Computed values

PET-OMAD-S+D3(BJ) (machine-learned potential) gives ordered CdS0.25Se0.5Te0.25 in P-4m2 (+0.5% uniaxial strain parallel to [001]) a strain-induced change in total energy of 0.043 meV/atom and an axial stress under uniaxial loading (tensile positive) of 0.105 GPa.
DFT (PBEsol) gives V5Se4 in I4/m (+1.5% biaxial strain in the (001) plane) (remark: doubtful: the average over energy may be far from the value at the Fermi level itself, and can even change the other way) a D(E) averaged from about 0.2 eV below to about 0.2 eV above E_F of 0.692 states/eV per atom.
EAM (force field) gives Ni7Pt in P-6m2 a G_VRH of 72.74 GPa, a VRH Young's modulus of 193.1 GPa, an elastic stiffness coefficient c11 of 314.8 GPa, an elastic stiffness coefficient c12 of 163.8 GPa, an elastic stiffness coefficient c13 of 110.1 GPa and an elastic stiffness coefficient c33 of 288.8 GPa.
evGW0@r2SCAN predicts that ordered Hf0.125Ti0.875O2 in P1 (-2% uniaxial strain parallel to [001]) has a calculated lowest direct bandgap of 4.162 eV.
HSE06+D3 gives ordered In0.75Ga0.25Te0.5Se0.5 in R3m (under biaxial strain of +2.4% in the (0001) plane, other dimensions fixed) a calculated lowest direct bandgap of 0.443 eV, a strain-induced change in total energy of 9.352 meV/atom and an average in-plane normal stress (+ tensile, − compressive) of 1.811 GPa.
hybrid DFT (HSE06) predicts that LaSb2O4Cl in P4/mmm has a calculated bandgap energy of 1.42 eV.
DFT (PBEsol) gives MgBAsO5 in P3_121 (remark: doubtful) a harmonic mean of the directional hole effective masses of 1.812 mₑ.
PBEsol+D3(BJ) predicts that SnK2Cl4I2 in I4/mmm has a cell volume per atom of 29.9 Å^3/atom.